{"compound": "Rb3La2PuSe6", "space_group": "C2/m", "method": "r2SCAN+rVV10", "effective mass of electrons [m_0]": 28.00}
{"compound": "PbS2", "space_group": "I4/mcm", "method": "r²SCAN", "effective mass of electrons [m_0]": 0.20}
{"compound": "Ag2AuAlF6", "space_group": "C2/m", "method": "r²SCAN", "effective mass of electrons [m_0]": 1.10}
{"compound": "Li2Mg3F8", "space_group": "Cmce", "method": "r²SCAN", "effective mass of electrons [m_0]": 0.61}
{"compound": "MgCoH3", "space_group": "Pm-3m", "method": "r²SCAN", "effective mass of electrons [m_0]": 1.50}
{"compound": "NaCuZnF6", "space_group": "P-31c", "method": "r²SCAN", "effective mass of electrons [m_0]": 36.00}
{"compound": "C6H7N3O", "space_group": "C2/c", "method": "r2SCAN+rVV10", "effective mass of electrons [m_0]": 3.40}
{"compound": "Ba3Mg2Bi4", "space_group": "C2/m", "method": "r2SCAN+rVV10", "effective mass of electrons [m_0]": 0.71}
{"compound": "HoAgSe2", "space_group": "P2_12_12_1", "method": "r²SCAN", "effective mass of electrons [m_0]": 0.88}
{"compound": "LiSO3Br", "space_group": "C2/m", "method": "r2SCAN+rVV10", "effective mass of electrons [m_0]": 1.20}
{"compound": "K2NiVS4", "space_group": "Fddd", "method": "r2SCAN+rVV10", "effective mass of electrons [m_0]": 9.10}
{"compound": "β-AgVO3", "space_group": "C2/m", "method": "r²SCAN", "effective mass of electrons [m_0]": 2.90}
{"compound": "C21H19N3O4", "space_group": "P1", "method": "r2SCAN+rVV10", "effective mass of electrons [m_0]": 6.00}
{"compound": "C3H10NI", "space_group": "P2_1/m", "method": "r2SCAN+rVV10", "effective mass of electrons [m_0]": 1.10}
{"compound": "K2C6O4Br2·2H2O", "space_group": "P21/c", "method": "r2SCAN+rVV10", "effective mass of electrons [m_0]": 27.00}
{"compound": "CoFeCrO4", "space_group": "P4122", "method": "r2SCAN+U", "effective mass of electrons [m_0]": 7.50}
{"compound": "Ba3BPS7", "space_group": "Pnma", "method": "r2SCAN+rVV10", "effective mass of electrons [m_0]": 0.94}
{"compound": "scheelite-type EuVO4", "method": "r²SCAN", "effective mass of electrons [m_0]": 15.00}
{"compound": "SrCd4O5", "space_group": "I4/m", "method": "r²SCAN", "effective mass of electrons [m_0]": 0.22}
{"compound": "FrRbVSe3", "space_group": "C2/m", "method": "r2SCAN+rVV10", "effective mass of electrons [m_0]": 4.70}
{"compound": "NbOI3", "space_group": "C2", "method": "r2SCAN+rVV10", "effective mass of electrons [m_0]": 4.70}
{"compound": "TbP5O14", "space_group": "P21/c", "method": "r²SCAN", "effective mass of electrons [m_0]": 0.55}
{"compound": "BiAsS3", "space_group": "Pnma", "method": "r2SCAN+rVV10", "effective mass of electrons [m_0]": 0.29}
{"compound": "Cu3NiCl8", "space_group": "C2/m", "method": "r2SCAN+U+rVV10", "effective mass of electrons [m_0]": 3.30}